V_Ga near the Al₂SiO₅/(0001)-oriented GaN interface, depth 6.1 Å in GaN, interface 1, Ga-polar (0001) surface of GaN facing Al₂SiO₅, 4 N first neighbours, Fermi level at GaN VBM, relative to α-Ga by HISS (remark: one site in one model; the defect moves or rebonds away from this site; not converged with the cell's size; an unsure charge correction; a hybrid's energy for a metal is a doubtful reference; not checked against measurements) → formation energy for a defect charge of +4 3.27 eV